Calculated properties

rev-vdW-DF2 run on Ru(0001) with hcp-site O at one-quarter-monolayer coverage in a (2×2) arrangement, band of the Ru-O stretch of O bonded to three Ru and Si (one mode per cell) at the reacting site after the step SiMe3(NMe2) → SiMe3* + NMe2*, 1.0 nm² per periodic cell (remark: not checked against measurements; the product may have lower forms) finished: infrared intensity (per cell, field normal to the surface) = 0.0 km/mol
r2SCAN+rVV10 run on α-cristobalite SiO2(101) with a single-silanol density of 4.9 nm⁻², band of the symmetric N-C stretch of CH3 bonded to N (2 modes per cell) at the reacting site after the step O-SiMe3* + ZrCp(NMe2)3 → O-Zr(C5H5)(NMe2)2* + SiMe3(NMe2) (earlier: SiMe3(NMe2) binds at O-H and loses NMe2 as HNMe2), 1.6 nm² per periodic cell (remark: not checked against measurements; the product may have lower forms) finished: infrared intensity (per cell, field normal to the surface) = 17 km/mol
GGA-PBEsol run on clean p(2×2)-reconstructed Si(100) surface with asymmetric dimers, band of the antisymmetric deformation of CH3 bonded to N (mixed with the bend of CH bonded to two C and Hf; 12 modes per cell) at the reacting site after the step HfCp(NMe2)3 → Hf(C5H5)(NMe2)2* + NMe2*, 1.2 nm² per periodic cell (remark: not checked against measurements; the product may have lower forms; rough, from few k-points) finished: infrared intensity (per cell, summed over both in-plane directions) = 140 km/mol
rev-vdW-DF2 run on clean (110) surface of molybdenum, band of the rock of CH3 bonded to three Mo (the higher in wavenumber of 2 such; one mode per cell) at the reacting site before the step Me* + H* → CH4 (earlier: CH4 dissociates at a bond to H), 1.1 nm² per periodic cell (remark: not checked against measurements) finished: infrared intensity (per cell, field normal to the surface) = 0.0 km/mol
GGA-PBEsol run on adsorbate-free GaN(10-10), band of the antisymmetric Ga-N stretch of N bonded to three Ga and Hf (mixed with the symmetric Hf-N stretch of N bonded to three Ga and Hf; the highest in wavenumber of 3 such; one mode per cell) at the reacting site after the step HfCl4 → HfCl3* + Cl*, 1.0 nm² per periodic cell (remark: not checked against measurements; the product may have lower forms) finished: infrared intensity (per cell, field normal to the surface) = 26 km/mol
rev-vdW-DF2 run on β-Si3N4(0001) with 6.0 NH2 and 6.0 NH per nm², band of the Ru-C stretch of CH bonded to two C and Ru (2 modes per cell) at the reacting site after the step N-H* + RuCp2 → N-Ru(C5H5)* + CpH, 1.5 nm² cell (remark: not checked against measurements; the product may have lower forms; less sure, as it couples to atoms that were held) finished: infrared intensity (per cell, field normal to the surface) = 5.5 km/mol
r2SCAN+rVV10 run on (2×1)-reconstructed Ge(100) surface with each dimer capped by one SH and one H and all SH on the same side of the row, band of the Ge-S stretch of SH bonded to Ge and Hf (one mode per cell) at the reacting site after the step S-H* + HfCl4 → S-HfCl3* + HCl, 1.3 nm² per periodic cell (remark: not checked against measurements; the product may have lower forms) finished: infrared intensity (per cell, field normal to the surface) = 1.1 km/mol
rev-vdW-DF2 run on clean (111) surface of iridium, band of the bend of IrH bonded to 9 Ir and Si (the lower in wavenumber of 2 such; one mode per cell) at the reacting site after the step SiH3* → SiH2* + H* (earlier: SiH4 dissociates at its bond to H), 1.0 nm² per periodic cell (remark: not checked against measurements; one H had left the Si atom beforehand, which the equation doesn't show; the product may have lower forms) finished: infrared intensity (per cell, field normal to the surface) = 0.0 km/mol
r2SCAN+rVV10 run on bare α-Al2O3(0001), band of the rock of CH3 bonded to Si (the 3rd highest in wavenumber of 3 such; one mode per cell) at the reacting site after the step SiMe3(NMe2) → SiMe3* + NMe2*, 1.4 nm² cell (remark: not checked against measurements; other bonds also changed, which the equation doesn't show; the product may have lower forms) finished: infrared intensity (per cell, field normal to the surface) = 0.0 km/mol
GGA-PBEsol run on hydroxylated monoclinic HfO2(-111) slab carrying 2.3 bridging and 2.3 terminal OH groups per square nanometer, band of the Al-C stretch of CH3 bonded to Al and Hf (mixed with the Al-O stretch of OH bonded to Al and Hf; one mode per cell) at the reacting site after the step O-H* + AlMe3 → O-AlMe2* + CH4, 1.3 nm² per periodic cell (remark: not checked against measurements; the product may have lower forms) finished: infrared intensity (per cell, field normal to the surface) = 1.9 km/mol
r2SCAN+rVV10 run on amorphous InGaZnO4 with 6.9 OH per nm², band of the O-H stretch of weakly hydrogen-bonded OH bonded to two Zn (one mode per cell) at the reacting site after the step O-H* + MoO2Cl2 → O-MoO2Cl* + HCl, 1.2 nm² cell (remark: not checked against measurements; one small patch, and a learned potential made the glass; the product may have lower forms) finished: infrared intensity (per cell, field normal to the surface) = 48 km/mol